Computed values

With DFT (r2SCAN), we obtain for Zn2Ga2S5 (space group P1) an E_form of -0.89 eV atom⁻¹.

With DFT (r2SCAN), we obtain for cubic MoNi20Zn2B6 (111) (space group F-43m, no. 216) a r²SCAN adsorption energy E_ads of molecularly adsorbed H2O of -0.58 eV.

Calculations on orthorhombic Al2SnSe4 (space group Cccm, no. 66) with DFT-PBEsol yield a volume of 24.8 Å3/atom.

Calculations on monoclinic Li4Rh4Pd8Ge3Si3 (100) (space group C2/m, no. 12) with RPBE (remark: on (100), C next to Pd, O to Pd and Si) yield a RPBE dissociative adsorption energy of CO2 (adjacent fragments) of 0.50 eV.

With DFT (r2SCAN), we obtain for Mg15ZnS16 (space group I-43m) a DOS effective mass of electrons mde of 0.28 m_e, a hole DOS mass of 6.52 m_e, a closest approach in energy of the next band to the lowest conduction band in the vicinity of the CBM of 0.20 eV, an electron effective mass in the lightest direction of 0.28 m_e, a m*e along the heaviest axis of 0.28 m_e and an absolute CBM offset between spin channels of 0.00 eV.

With r2SCANh, we obtain for triclinic Ba6Mo5O20(BO3) (space group P-1, no. 2) (remark: the magnetic order is undecided) a maximum atomic magnetic moment μ_max of 0.46 μB, a Js of 0.02 T and an energetic preference for ferromagnetism over the lowest-lying alternative ordering of 0.0 meV per magnetic atom.

Calculations on orthorhombic SrAl3 (151) (space group Cmcm, no. 63) with DFT (r2SCAN) yield a surface energy of 0.91 J/m2.

With DFT (r2SCAN), we obtain for AcPaC2 (space group R-3m) a magnetic moment per atom of 0.00 μB per atom.

With DFT (r2SCAN), we obtain for hexagonal Sc2Co3Ga (space group P63/mmc, no. 194) an elastic shear modulus of 49 GPa and a Young's modulus E of 130 GPa.

With DFT (r2SCAN), we obtain for tetragonal V6WRu (314) (space group I4/mmm, no. 139) a surface energy of 3.24 J/m2.

Calculations on KTb3Cu8Si8 (space group P4/mmm) with DFT (r2SCAN) (remark: 4f moments left out) yield a magnetic moment per atom of 0.00 μB per atom.

With DFT (r2SCAN), we obtain for tetragonal TaW6Pt (space group P4/nmm, no. 129) an elastic shear modulus of 134 GPa and a Young's modulus E of 350 GPa.

With hybrid DFT (HSE06), we obtain for cubic TaSi4N7 (space group F-43m, no. 216) a computed band gap of 3.00 eV.

With DFT (r2SCAN), we obtain for Dy5Tm3Ir2In2 (space group F-43m) a volume of 25.8 Å3/atom.

Calculations on tetragonal Ni4Pt2In2N (112) (space group P4/mmm, no. 123) (NSP calculation) with DFT (r2SCAN) yield a surface energy of 1.35 J/m2.

Calculations on monoclinic LiCa2IBr2ClF (101) (space group P21/m, no. 11) with r2SCAN+rVV10 yield a surface energy of 0.18 J/m2.